Calculated properties

* BaSeSO6 in R3: HSE06+D3 volume 22.8 Å³/atom
* TiMn₂Ga intermetallic in #225, ε_biax = -2.4% in the (001) plane: MACE-MPA-0 (machine-learned potential) volume 13.4 Å³/atom